First-principles data

When RhAuS₂ (R3̄m) is calculated with r²SCAN, the square root of the c-axis mean-square displacement (MSD) of Au at 298 K is 0.070 Å, the square root of the mean-square displacement (MSD) of Au along an axis normal to c at 298 K is 0.147 Å, the square root of the c-axis mean-square displacement (MSD) of Rh at 298 K is 0.066 Å, the square root of the mean-square displacement (MSD) of Rh along an axis normal to c at 298 K is 0.066 Å, the square root of the c-axis mean-square displacement (MSD) of S at 298 K is 0.069 Å and the square root of the mean-square displacement (MSD) of S along an axis normal to c at 298 K is 0.078 Å. When CuMnHfSe4 (Imma) is calculated with r²SCAN, the Hf rms displacement from equilibrium along a, ⟨u_a²⟩^(1/2), at 298 K is 0.102 Å, the b-axis RMS displacement of Hf at 298 K is 0.110 Å, the square root of the c-axis mean-square displacement (MSD) of Hf at 298 K is 0.114 Å, the Se rms displacement from equilibrium along a, ⟨u_a²⟩^(1/2), at 298 K is 0.098 Å, the b-axis RMS displacement of Se at 298 K is 0.099 Å and the square root of the c-axis mean-square displacement (MSD) of Se at 298 K is 0.105 Å.